crystal  symmetry  case  functional  remark  result
MnP-type PtSi  -  -  LDA (VWN)  -  DOS within ~0.4 eV of E<sub>F</sub> 0.236 states/eV per atom
Al<sub>6</sub>SiGe  #187  Zn replacing Ge, Zn doping level: 25%  PW91  -  DOS within ~0.4 eV of E<sub>F</sub> 0.426 states/eV per atom
Mg2AgAu  P4/mmm  -  r2SCAN  -  compression modulus 82 GPa
Si<sub>3</sub>Ge<sub>3</sub>N<sub>8</sub>  #9  C replacing N (site 4 of 8), substituted fraction x = 1/16  PBEsol  -  unit-cell edge length a 8.065 Å; b 14.01 Å; length of lattice vector c 5.727 Å; average distance from the dopant site to its 3 nearest neighbors 1.847 Å; volume change per atom 1.081 %
intermetallic RuCu<sub>2</sub>  #139  (001) surface plane, 5.8 Å thick layer  PBE  -  specific surface energy 1.58 J m⁻²
rock-salt ZrN  Fm-3m  -  LDA  -  DOS within ~0.2 eV of E<sub>F</sub> 0.319 states/eV per atom; mean magnitude of the group velocity on the Fermi surface 10.59 10⁵ m/s
HfTi2N3  P-3m1  -  LDA  doubtful: it includes the strain energy of another functional's geometry  formation energy from the elements -2.40 eV/atom
FePdNi  Imm2  (010) surface, 5.3 Å film  PBEsol  -  average distance from each atom to its closest neighbor 2.479 Å; slab thickness d between the centres of the outermost atoms 3.648 Å; separation of the closest pair of atoms 2.440 Å
MgAl2Si2  -  (11-20) film, about 8 Å thick (on the ordered crystal's own axes)  PBE  -  theoretical VBM–CBM gap 0.00 eV
scandium gallium nitride ScGaN<sub>2</sub>  #166  S replacing N, substituted fraction x = 1/14  MACE-MPA-0 (machine-learned potential)  -  energy of substitution 1.41 eV
CaYAgGe  C2/m  -  PBE  -  volume per atom 25.2 Å^3/atom
intermetallic Hf<sub>9</sub>Zr  #187  neutral Hf monovacancy (site 5 of 5), 40-atom host supercell, Zr-rich regime  LDA  doubtful: it includes the strain energy of another functional's geometry  defect formation enthalpy ΔH<sub>f</sub> 2.67 eV
Mg3Zn2O5  R-3m  neutral Zn vacancy, 40-atom cell, from the pure elements  LDA  doubtful: it includes the strain energy of another functional's geometry  defect formation enthalpy ΔH<sub>f</sub> 6.44 eV
Cd6SSe5  R3  Sb substituting for Cd (site 1 of 4), 1 in 12  r2SCAN  -  energy of substitution 2.66 eV
ruthenium iridium vanadium oxide RuIr<sub>2</sub>VO<sub>8</sub>  #35  -  PBE  -  DOS within ~0.4 eV of E<sub>F</sub> 0.541 states/eV per atom; electron spin polarization in an energy window around E<sub>F</sub> 15.95 %; max. atomic spin moment m<sub>s</sub> 0.582 Bohr magnetons
SnCdSeTe  #160  (11-20) surface plane, 8.7 Å thick layer  PBEsol  -  electron affinity (EA) 4.08 eV
TaNbAs<sub>2</sub>O<sub>10</sub>  #26  -  PBE  -  ΔE<sub>mix</sub> vs. Pnma TaAsO<sub>5</sub> and Pnma NbAsO<sub>5</sub> -0.083 meV atom⁻¹
hexagonal-diamond Ge  -  (0001) surface plane, H-passivated thin film, t = 13.2 Å  rSCAN  -  electron affinity (EA) 4.02 eV
intermetallic IrRhAl<sub>2</sub>  #123  (110) surface plane, 6.3 Å thick layer  PET-OMat-S (machine-learned potential)  -  specific surface energy 1.83 J m⁻²
Ga<sub>5</sub>P<sub>2</sub>As<sub>3</sub>  #160  (11-20) surface plane, 7.9 Å thick layer  PBEsol  -  electron affinity (EA) 4.13 eV
Al<sub>5</sub>P<sub>3</sub>As<sub>2</sub>  #160  (11-20) surface plane, 7.9 Å thick layer  HSE06  -  ionization potential (IP) 6.05 eV
TaAsBr  -  Ge substituting for As in a sheet, 25% Ge  r2SCAN  doubtful  vacuum work function 3.61 eV
indium gallium selenide InGaSe<sub>2</sub>  #123  neutral Ga on the In site, relative to the pure elements, supercell of 32 atoms  PBEsol  -  defect formation enthalpy ΔH<sub>f</sub> 0.09 eV
SnSi2Ge3  Imm2  -  PBEsol  doubtful: the gap is so narrow that the bands may be inverted  reciprocal of the direction-averaged inverse hole effective mass 0.081 mₑ
Ba4SrCdO6  Pmmm  -  PBE+D3  -  volume per atom 19.1 Å^3/atom
Nb<sub>3</sub>CN<sub>2</sub>  #71  -  PBE  -  volume per atom 11.0 Å^3/atom
intermetallic WRu  #166  (11-20) surface plane, 5.5 Å thick layer  PBEsol  -  vacuum work function 4.48 eV
intermetallic CoCu  #123  -  PBEsol  -  DOS within ~0.4 eV of E<sub>F</sub> 1.060 states/eV per atom; electron spin polarization in an energy window around E<sub>F</sub> -70.13 %; max. atomic spin moment m<sub>s</sub> 1.762 Bohr magnetons
zirconium titanium oxide ZrTiO<sub>4</sub>  #13  (001) surface plane, 7.6 Å thick layer  PET-OMat-S (machine-learned potential)  -  specific surface energy 0.96 J m⁻²
Ge<sub>7</sub>Si<sub>3</sub>  #8  neutral Si monovacancy (site 3 of 3), 30-atom host supercell, Ge-rich regime  PBEsol  -  defect formation enthalpy ΔH<sub>f</sub> 2.48 eV
FeI3  P-31m  neutral C interstitial, 24-atom cell, Fe-rich  rev-vdW-DF2  -  defect formation enthalpy ΔH<sub>f</sub> 2.19 eV
gallium nitride GaN  -  (10-10) thin film, ~11 Å thick, outermost Ga replaced by Al  PBEsol  -  theoretical VBM–CBM gap 1.65 eV